{"compound": "pristine Rh(111)", "system": "surface Rh atom (bonded to 9 Rh, and to C of the adsorbate; 0.1 Å above the adsorbate-free surface's top heavy atom; one of 3 alike) beside intact adsorbed CO, surface coverage 1.01 nm⁻²", "method": "r2SCAN ΔSCF on r2SCAN+rVV10 geometries", "core-level Rh 3d5/2 binding energy (from the Fermi level, calibrated to one measured line) [eV]": 306.89, "core-level Rh 3d5/2 binding-energy shift (relative to the substrate's own line) [eV]": -0.33, "initial-state part of the Rh 3d5/2 shift (relative to the substrate's own line) [eV]": -0.46, "final-state (screening) part of the Rh 3d5/2 shift (relative to the substrate's own line) [eV]": 0.13}